Computed values

PET-OMat-S (machine-learned potential) predicts that Nb₂S₅ (P2/m) (pressure: 4 GPa) has an enthalpy with the I4/mmm phase taken as zero of -384.9 meV per atom.
DFT-r2SCAN gives Se₅V₂ (P2/m) (pressure: 3 GPa) (remark: doubtful: it includes the strain energy of another functional's geometry) an enthalpy with the I4/mmm phase taken as zero of -332.1 meV per atom.